Computed values

B3LYP-D4/C-PCM with 12 explicit outer waters predicts that [Fe(S2O3)(H2O)5]⁺(aq) (octahedral, sextet, ligand bound by 1 S; ligand, in any protonation state: thiosulfate) has a ⟨r(Fe–S_lig)⟩ of 2.378 Å, an average Fe–O distance to the coordinated water molecules of 2.080 Å, a number of solute–H···OH₂ hydrogen bonds to the outer waters of 7 and a number of hydrogen bonds accepted from outer-sphere water molecules of 4.